DFT results

formula & space group & method & energy of formation [eV per atom] \\
\hline
SnGeO4 & P2/c & r2SCAN+rVV10 & -1.9 \\